First-principles data

| Formula | Case | Theory | Bader charge q of the yttrium atom [e] | Combined Bader charge of the ligands [e] | Y atom outward displacement [angstrom] | Length of the shortest bond between Y and a surface atom [angstrom] | Residual coordination number of the Y atom to the surface |
|---|---|---|---|---|---|---|---|
| YF3(010) | top Y atom (originally bonded to 8 F) carrying 3 I (the surface has 3 F fewer), 1.66 nm² cell | r2SCAN+rVV10 | 2.32 | -2.00 | 0.03 | 2.25 | 6 |